Simulation summary

formula & case & method & remark & result \\
\hline
pristine W(110) & reaction [C6H13S]* + Mo(CO)6 → [C6H13S]Mo(CO)5* + CO at a full inhibitor layer of hexanethiol (bound by HexSH → C6H13S* + ½ H2; 6.1 per nm²), 1.48 nm² cell & optB88-vdW//r2SCAN+rVV10 & not checked against measurements; a higher saddle may lie on the way; from a constrained structure, not a true saddle; the top may be a constrained point on the way into the layer & transition-state energy referenced to the reactants at infinite separation 2.96 eV \\
amorphous SiO2 surface with an OH density of 4.1 nm⁻² & reaction O-[C4H12NSi]* + TiCl4 → O-TiCl3* + [C4H12NSi]Cl at a full inhibitor layer of bis(dimethylamino)dimethylsilane (bound by SiMe2(NMe2)2 + H* → SiC4H12N* + C2H7N; 2.1 per nm²), 1.45 nm² cell & rev-vdW-DF2//r2SCAN+rVV10 & not checked against measurements; one patch of a glass that a learned potential made; the slab has a lower form & transition-state energy referenced to the reactants at infinite separation 1.17 eV; E_a from the adsorbed state 1.56 eV; ΔE, separated reactants → adsorbed products 0.35 eV; reaction energy including product desorption, relative to the separated reactants 0.05 eV \\
amorphous Al2O3 surface with an OH density of 7.2 nm⁻² & reaction [C5H7O2]* + Mo(PhEt)2 → [C5H7O2]Mo(PhEt)* + PhEt (Mo(PhEt)2 = bis(ethylbenzene)molybdenum) at a full inhibitor layer of acetylacetone (enol) (bound by Hacac + OH* → C5H7O2* + H2O; 3.6 per nm²), less one molecule per cell,, 1.11 nm² cell & HSE06-D3(BJ)//r2SCAN+rVV10 & not checked against measurements; a lower path may exist; from a constrained structure, not a true saddle; one patch of a glass that a learned potential made; the slab has a lower form & transition-state energy referenced to the reactants at infinite separation 2.53 eV \\
NH2/NH-terminated amorphous Si3N4 (4.3 NH2/nm², 4.3 NH/nm²) & reaction N-H* + Hf(NO3)4 → N-Hf(NO3)3* + HNO3 at a full inhibitor layer of acetic acid (bound by AcOH + NH2* → C2H3O2* + NH3; 4.3 per nm²), less one molecule per cell,, 1.16 nm² cell & HSE06-D3(BJ)//r2SCAN+rVV10 & not checked against measurements; its edge-sharing tetrahedra may be unusually reactive; one patch of a glass that a learned potential made; the slab has a lower form & transition-state energy referenced to the reactants at infinite separation 0.20 eV; E_a from the adsorbed state 1.35 eV; ΔE‡ shift of the TS level by the inhibitor (inhibited − uninhibited, best site on each) 1.00 eV; ΔE, separated reactants → adsorbed products -0.71 eV; reaction energy including product desorption, relative to the separated reactants -0.24 eV \\
bare Ru(0001) & reaction HfCl4 → HfCl3* + Cl* at a full inhibitor layer of 3-hexyne (bound by hexyne → C6H9* + ½ H2; 3.2 per nm²), 1.57 nm² cell & rev-vdW-DF2//r2SCAN+rVV10 & not checked against measurements; an unconfirmed saddle & transition-state energy referenced to the reactants at infinite separation 0.83 eV; E_a from the adsorbed state 1.22 eV; ΔE‡ shift of the TS level by the inhibitor (inhibited − uninhibited, best site on each) 3.15 eV \\
bare TiN(100) & reaction Ru(C6H6)(chd) → Ru(chd)* + C6H6* (Ru(C6H6)(chd) = (benzene)(1,3-cyclohexadiene)ruthenium) at a full inhibitor layer of acetic acid (bound by AcOH → C2H3O2* + ½ H2; 5.6 per nm²), 1.78 nm² cell & rev-vdW-DF2//r2SCAN+rVV10 & not checked against measurements; from a constrained structure, not a true saddle & transition-state energy referenced to the reactants at infinite separation 5.91 eV; E_a from the adsorbed state 6.34 eV; ΔE‡ shift of the TS level by the inhibitor (inhibited − uninhibited, best site on each) 6.60 eV \\
amorphous HfO2 with 6.7 OH per nm² & reaction [C6H6N]* + MoO2Cl2 → Cl* + [C6H6N]MoO2Cl at a full inhibitor layer of aniline (bound by aniline + OH* → C6H6N* + H2O; 4.2 per nm²), less one molecule per cell,, 1.19 nm² cell & HSE06-D3(BJ)//r2SCAN+rVV10 & not checked against measurements; from a constrained structure, not a true saddle; one patch of a glass that a learned potential made; the constraint may raise the top & transition-state energy referenced to the reactants at infinite separation -0.05 eV; E_a from the adsorbed state 1.23 eV \\